| Formula | Symmetry | Functional | Mixing energy relative to BeCu2GeTe4 and BeCu2GeSe4 in the I-4 structure [meV atom⁻¹] |
|---|---|---|---|
| Cu2BeGeTe2Se2 | C2 | HSE06 hybrid DFT | 23.63 |